DFT results

crystal, space group, method, result, expt.
HfS2I2, "C2/m, #12", r2SCAN+rVV10, ρ_calc 5.31 g/cm^3; decomposition energy (negative if stable) 37 meV per atom; E_coh per atom 4.20 eV per atom, -
AgPtC3N3, "Cc, #9", r2SCAN, ρ_calc 3.56 g/cm^3; decomposition energy (negative if stable) 321 meV per atom; E_coh per atom 5.43 eV per atom, -
TlLa3N, "Pm-3m, #221", r2SCAN+rVV10, ρ_calc 7.91 g/cm^3; decomposition energy (negative if stable) -112 meV per atom; E_coh per atom 4.99 eV per atom; DOS at the Fermi level 0.44 per eV per atom, -
NbO4Cl, "P2_1, #4", r2SCAN+rVV10, ρ_calc 3.69 g/cm^3; decomposition energy (negative if stable) 217 meV per atom; E_coh per atom 4.79 eV per atom, -
Sr2Lu3As3, I4/mmm, r2SCAN+rVV10, ρ_calc 6.40 g/cm^3; decomposition energy (negative if stable) 63 meV per atom; E_coh per atom 4.58 eV per atom; DOS at the Fermi level 0.34 per eV per atom, -
Nb9CsSe18, "P-3m1, #164", r2SCAN, ρ_calc 4.17 g/cm^3; decomposition energy (negative if stable) 68 meV per atom; E_coh per atom 4.72 eV per atom; DOS at the Fermi level 0.28 per eV per atom, -
NaPbSbS3, Cm, r2SCAN+rVV10, ρ_calc 5.15 g/cm^3; decomposition energy (negative if stable) 29 meV per atom; E_coh per atom 3.45 eV per atom, -
NiInO3, R3, r2SCAN+U, ρ_calc 6.92 g/cm^3; decomposition energy (negative if stable) 72 meV per atom, -
Mo3Hf3SiAs2, "P-62m, #189", r2SCAN, ρ_calc 11.12 g/cm^3; decomposition energy (negative if stable) -17 meV per atom; E_coh per atom 5.93 eV per atom; DOS at the Fermi level 0.51 per eV per atom, -
KHTe, R3m, r2SCAN+rVV10, ρ_calc 3.10 g/cm^3; decomposition energy (negative if stable) 53 meV per atom; E_coh per atom 2.55 eV per atom, -
NbCuBr3Cl3, "R3, #146", r2SCAN, ρ_calc 3.63 g/cm^3; decomposition energy (negative if stable) 16 meV per atom; E_coh per atom 3.35 eV per atom, -
BiThO6I, "Pc, #7", r2SCAN+D4, ρ_calc 8.04 g/cm^3; decomposition energy (negative if stable) 111 meV per atom, -
Rh2LaGe7, "P4mm, #99", r2SCAN, ρ_calc 6.96 g/cm^3; decomposition energy (negative if stable) 176 meV per atom; E_coh per atom 4.53 eV per atom; DOS at the Fermi level 0.34 per eV per atom, -
Tl2YSr, "Fm-3m, #225", PBEsol, ρ_calc 8.40 g/cm^3; DOS at the Fermi level 0.67 per eV per atom, -
SnNb2Ta, "P4_2/mmc, #131", r2SCAN, ρ_calc 10.83 g/cm^3; decomposition energy (negative if stable) -4 meV per atom; E_coh per atom 6.20 eV per atom; DOS at the Fermi level 1.07 per eV per atom, -
B1 scandium monosulphide, -, r2SCAN+rVV10, ρ_calc 3.65 g/cm^3; E_coh per atom 5.80 eV per atom; DOS at the Fermi level 0.503 per eV per atom, density = 3.59 g/cm³ (pycnometry)
AlInSr, "Pnma, #62", PBE, ρ_calc 4.58 g/cm^3; decomposition energy (negative if stable) 18 meV per atom; E_coh per atom 2.80 eV per atom; DOS at the Fermi level 0.30 per eV per atom, -
Ba2N, R-3m, r2SCAN+D3, ρ_calc 4.60 g/cm^3; decomposition energy (negative if stable) -87 meV per atom; DOS at the Fermi level 0.61 per eV per atom, -
perovskite-type rubidium tantalate, -, r2SCAN, ρ_calc 7.96 g/cm^3; decomposition energy (negative if stable) 24 meV per atom; E_coh per atom 6.28 eV per atom, -
indium monochloride, "P6_3mc, #186", r2SCAN, ρ_calc 3.44 g/cm^3; decomposition energy (negative if stable) 116 meV per atom; E_coh per atom 2.71 eV per atom, InCl (P213): cohesive energy = 2.95 eV per atom; InCl (phase not stated): density = 4.19 g/cm³ (cubic)
Li2AgIn, F-43m, r2SCAN, ρ_calc 5.61 g/cm^3; decomposition energy (negative if stable) -5 meV per atom; E_coh per atom 2.42 eV per atom; DOS at the Fermi level 0.31 per eV per atom, -
CaRbI3, "Pnma, #62", r2SCAN, ρ_calc 3.95 g/cm^3; decomposition energy (negative if stable) -10 meV per atom; E_coh per atom 3.15 eV per atom, -
ZrRuSi, P-62m, r2SCAN+rVV10, ρ_calc 7.74 g/cm^3; decomposition energy (negative if stable) 8 meV per atom; E_coh per atom 6.83 eV per atom; DOS at the Fermi level 0.42 per eV per atom, -
antifluorite disodium oxide, -, r2SCAN, ρ_calc 2.48 g/cm^3; decomposition energy (negative if stable) -383 meV per atom; E_coh per atom 3.02 eV per atom, "density = 2.36 g/cm³, cohesive energy = 881 kJ/mol, or 3.04 eV per atom (atomization energy of the solid, per formula unit)"
Bi4InF, "P-3m1, #164", r2SCAN+rVV10, ρ_calc 8.61 g/cm^3; decomposition energy (negative if stable) 79 meV per atom; E_coh per atom 2.85 eV per atom; DOS at the Fermi level 0.08 per eV per atom, -
TiTlLi3Se4, "R3m, #160", r2SCAN+rVV10, ρ_calc 4.13 g/cm^3; E_coh per atom 3.73 eV per atom, -
In3O6B, "R3, #146", r2SCAN, ρ_calc 6.25 g/cm^3; decomposition energy (negative if stable) 273 meV per atom; E_coh per atom 4.84 eV per atom, -
Yb2PdCu2Zn4, C2/m, r2SCAN, ρ_calc 9.37 g/cm^3; decomposition energy (negative if stable) 56 meV per atom; E_coh per atom 2.80 eV per atom; DOS at the Fermi level 0.58 per eV per atom, -
KTiO4B, "P3, #143", r2SCAN, ρ_calc 2.95 g/cm^3; decomposition energy (negative if stable) 59 meV per atom; E_coh per atom 6.10 eV per atom, -
Ga2BiTe2, "P-3m1, #164", r2SCAN+D4, ρ_calc 6.17 g/cm^3; decomposition energy (negative if stable) 27 meV per atom; DOS at the Fermi level 0.05 per eV per atom, -
Pb2BaP2, "P-3m1, #164", r2SCAN+rVV10, ρ_calc 6.64 g/cm^3; decomposition energy (negative if stable) 15 meV per atom; E_coh per atom 3.72 eV per atom, -
MoO3·H2O, "C2, #5", r2SCAN+D4, ρ_calc 3.64 g/cm^3; decomposition energy (negative if stable) 16 meV per atom, H2MoO4 (phase not stated): density = 3.112 g/cm³